crystal; symmetry; case; functional; theoretical E_gap [eV]; lab value
LuAgPF; R3m; at 2 GPa; vdW-DF-cx; 0.41; -
wurtzite aluminum antimonide; -; 0.5 GPa; HSE06+D3(BJ); 1.64; AlSb (zincblende, F-43m) at ambient pressure: band gap = 1.6 eV (0 K)
In8P2As3Sb3; #156; -; PBEsol+D3(BJ); 0.00; -
double perovskite Sr2AlSbO6; -; 5 GPa; PBE+D3; 1.94; -